Simulation summary

Rh2IrIn3 (Cmmm) by r²SCAN → field gradient Vzz (Ir) -1.75 ×10²¹ V/m², field gradient's asymmetry (Ir) 0.47, quadrupole coupling size (Ir) 34.5 MHz, highest NQR line (Ir) 17.9 MHz
ordered GeTe₀.₂₅Se₀.₇₅ (#160) by r²SCAN+rVV10 → rms displacement at 298 K (Ge, c) 0.122 Å, rms displacement at 298 K (Ge, perpendicular to c) 0.117 Å, rms displacement at 298 K (Te, c) 0.104 Å, rms displacement at 298 K (Te, perpendicular to c) 0.095 Å, rms displacement at 298 K (Se, c) 0.130 Å, rms displacement at 298 K (Se, perpendicular to c) 0.111 Å
α-FeP₄, Hᵢ by HSE06 → transition level above valence band (+1/-1) 1.35 eV, transition level below conduction band (+1/-1) 0.70 eV
Ni4Pd5 (I4/mmm) by r²SCAN → states at the Fermi level 0.61 per eV per atom
Cu2ZnGeTeS3 (Cm) by r²SCAN → rms displacement at 298 K (Cu, a) 0.120 Å, rms displacement at 298 K (Cu, b) 0.127 Å, rms displacement at 298 K (Cu, c) 0.118 Å, rms displacement at 298 K (Zn, a) 0.106 Å, rms displacement at 298 K (Zn, b) 0.111 Å, rms displacement at 298 K (Zn, c) 0.110 Å
In₆Pt₄Ca (#121) by r²SCAN → field gradient Vzz (Pt) 12.9 ×10²¹ V/m², field gradient's asymmetry (Pt) 0.60
C₂₈H₂₆Si₂ (#2) by r²SCAN+rVV10 shifted to the HSE06 gap → refractive index at 589 nm 1.23
RuCo₂ZrB (#123) by r²SCAN + spin-orbit coupling → orbital moments (spins along c, Co) 0.020 μB, orbital moments (spins along c, B) -0.003 μB, orbital moments (spins along a, B) 0.001 μB
Sc4FeIn (C2/c) by r²SCAN → mean spins by Hirshfeld partitioning (Fe) 1.71 μB
Ga₃PtV₁₂ (#47) by r²SCAN → field gradient Vzz (Pt) -3.99 ×10²¹ V/m², field gradient's asymmetry (Pt) 0.72
amorphous Ga₄₀O₆₀ (at.%), Cu(Ga) by HSE06 (remark: this method missed its lab check; a learned potential made the glass; only 3 of 6 sites gave a value; often inside a band) → standard deviation over sites of the vertical level above valence band (charge -1 to -2) 0.17 eV
SnFe₂CrC (#12) by r²SCAN + spin-orbit coupling → magnetic anisotropy constant 0.55 MJ/m³, magnetic anisotropy energy 0.073 meV per magnetic atom
IrLaBr (#164) by r²SCAN+rVV10 → quadrupole coupling size (Ir) 326 MHz, highest NQR line (Ir) 163 MHz
Pt₇Eu₃B₂ (#166) by r²SCAN → lowest plasmon 22.19 eV
Al₃AgAs₂Te₂ (#115) by r²SCAN+rVV10 → rms displacement at 298 K (Te, c) 0.112 Å, rms displacement at 298 K (Te, perpendicular to c) 0.127 Å
Ru₂SrO₆ (#162) by r²SCAN + spin-orbit coupling → orbital moments (spins along c, Ru) -0.010 μB, orbital moments (spins along [1 −1 0], Ru) -0.013 μB
SnSb3(PO4)4 (Pm) by r²SCAN → electrons per atom (filled shells, Sn 5s) 1.2, band centre from the valence band top (filled shells, Sn 5s) -5.01 eV, electrons per atom (filled shells, Sn 5p) 1.1, band centre from the valence band top (filled shells, Sn 5p) -4.55 eV, electrons per atom (filled shells, Sb 5s) 1.7, band centre from the valence band top (filled shells, Sb 5s) -6.28 eV
hexagonal AlN(112̄0) grown on cubic SrO(100) by r²SCAN+rVV10 → work of separation 2.32 J/m², shortest distance across 1.99 Å, interface dipole 4.26 eV
Ga2SbAs (I-42d), O on Sb's site by HSE06 → transition level above valence band (+1/-1) 0.32 eV, transition level below conduction band (+1/-1) 0.75 eV
Pb(111) bonded to BeO(101̄0) (wurtzite type) by r²SCAN+rVV10 → spacing 3.11 Å
P63mc InN(0001)A on P3121 BiPO4(0001) by r²SCAN+rVV10 with HSE06 band edges (remark: this method missed its lab check) → conduction offset (film less substrate) -2.99 eV
Pd₉V₂Y (#123) by r²SCAN → mean Bader charge (Y) 1.72 e, mean Bader charge (V) 1.28 e, mean Bader charge (Pd) -0.47 e
beta-LaS₂ by r²SCAN + spin-orbit coupling (remark: The undoped crystal's own electrons and holes change the coefficient by 10 μV/K or more up to 10¹⁸ per cm³ at 900 K, and the second set's often at heavier doping and lower temperature too. Those values hang on the gap, and on giving electrons and holes the same relaxation time. r2SCAN usually makes a gap too narrow. HSE06 gives these bands a gap of 1.30 eV) → undoped Seebeck coefficient (a, 600 K) -4 μV/K, undoped Seebeck coefficient (a, 900 K) 0 μV/K
LaO (#217) by r²SCAN+rVV10 → net moment 0.00 μB/atom
CuSrSbOSe₂ (#11), F(O), Δμ at the growth limit of lowest defect ΔHf by r²SCAN with HSE06 band edges → formation energy with Fermi level at valence band top (charge +1) 0.18 eV
CrGeVO₆ (#102) by r²SCAN + spin-orbit coupling → magnetic anisotropy constant -0.067 MJ/m³, magnetic anisotropy energy -0.037 meV per magnetic atom
amorphous In₁₉Ge₂₇Te₅₄ by r²SCAN with HSE06's shift (remark: a learned potential made the glass; this method failed a lab check: Tauc gap, between like materials) → calculated Tauc gap 0.569 eV
FePt (I41/amd) by r²SCAN → field gradient Vzz (Pt) -4.56 ×10²¹ V/m², field gradient's asymmetry (Pt) 0.00
BSeF (#160), for T = 300 K by r²SCAN+rVV10 → four phonon percent of heat carrying phonons scattering 25, tunnelling percent of conductivity 0.00
MgIn5Sn2 (Pbam) by r²SCAN → energy above hull 88 meV/atom
CrInO₃ (#148) by r²SCAN + spin-orbit coupling → magnetic anisotropy constant -0.028 MJ/m³, magnetic anisotropy energy -0.0099 meV per magnetic atom
IrNi₄Fe (#65), iridium-193 Mössbauer spectra by r²SCAN → quadrupole splitting (Ir) -0.50 mm/s, field gradient Vzz (Ir) -2.91 ×10²¹ V/m², field gradient's asymmetry (Ir) 0.87